Computed values

GeSc2Te4 in Cccm, No. 66 / DFT-PBEsol / ΔE relative to the I-4m2 configuration: 13.08 meV per atom